Computed values

MACE-MPA-0 (machine-learned potential) predicts that PW (P-6m2, hexagonal) has a formation energy of -0.33 eV per atom. DFT (PBEsol) gives ordered PbAl0.5Ga1.5O4 (P1, triclinic) a formation energy of -1.93 eV per atom. DFT-LDA predicts that GaGe2SbSe5 (P3m1, trigonal) (remark: doubtful: it includes the strain energy of another functional's geometry) has a formation energy of -0.25 eV per atom. DFT (PBE) predicts that CHf4N5Nb2 (P3m1, trigonal) (remark: doubtful: it includes the strain energy of another functional's geometry) has a formation energy of -1.40 eV per atom. r2SCAN meta-GGA predicts that Hf4Sn2SiGeO16 (Pmmm) (remark: doubtful: it includes the strain energy of another functional's geometry) has a formation energy of -2.94 eV per atom. DFT (PBE) gives AlCoRuTa (P4mm, tetragonal) a formation energy of -0.48 eV per atom. DFT-LDA gives ordered WS0.5Se1.5 (C2/m, monoclinic) (remark: doubtful: it includes the strain energy of another functional's geometry) a formation energy of -0.71 eV per atom. DFT (PBEsol) gives Ru5Rh2 (C2/m) a formation energy of 0.06 eV per atom. DFT (PBE) predicts that Ge2Sb2Se2Te3 (Cm, monoclinic) has a formation energy of -0.11 eV per atom. DFT (PBE) predicts that Co2B (I4/mcm) (remark: doubtful: it includes the strain energy of another functional's geometry) has a formation energy of -0.24 eV per atom. DFT (PBE) gives AlBr4Cl2Sc (P-1, triclinic) a formation energy of -1.49 eV per atom. DFT (PBE) predicts that BaI2Li4Se2 (P4/mmm, tetragonal) has a formation energy of -1.37 eV per atom. vdW-DF2 gives a free-standing 2D crystal of ordered CrI2.5Br0.5 (remark: doubtful: it includes the strain energy of another functional's geometry) a formation energy of -0.80 eV per atom. DFT (PBE) predicts that ordered Sn0.0625Ge0.3125Si0.625 (P1, triclinic) has a formation energy of 0.05 eV per atom. DFT-LDA predicts that AsFe2S2Sb (Pc, monoclinic) (remark: doubtful: it includes the strain energy of another functional's geometry) has a formation energy of -0.55 eV per atom. DFT (PBE) predicts that BiSb3Se2Te4 (Pm, monoclinic) has a formation energy of -0.19 eV per atom. r2SCAN+SOC gives ordered Mo0.75W0.25GeSi (I4mm, tetragonal) (remark: doubtful: it includes the strain energy of another functional's geometry) a formation energy of -0.20 eV per atom. DFT (PBE) predicts that LaCu2Sn2 (P4/nmm) has a formation energy of -0.47 eV per atom. r2SCAN meta-GGA gives Cs6Cu2OS (P-3m1, trigonal) (remark: doubtful: it includes the strain energy of another functional's geometry) a formation energy of -0.45 eV per atom. r2SCAN+rVV10 predicts that SnTe4W (Imma, orthorhombic) (remark: doubtful: it includes the strain energy of another functional's geometry) has a formation energy of 0.00 eV per atom. r2SCAN+rVV10 gives ordered CdS0.5Se0.5 (R3m, rhombohedral) (remark: doubtful: it includes the strain energy of another functional's geometry) a formation energy of -0.75 eV per atom. MACE-MPA-0 (machine-learned potential) predicts that Co3Al4 (C2/m) has a formation energy of -0.23 eV per atom. vdW-DF-cx predicts that Ag2Sc (I4/mmm, tetragonal) (remark: doubtful: it includes the strain energy of another functional's geometry) has a formation energy of -0.34 eV per atom. DFT (PBEsol) predicts that Ge3Si2Sn (I-4m2, tetragonal) (remark: doubtful: it includes the strain energy of another functional's geometry) has a formation energy of 0.07 eV per atom.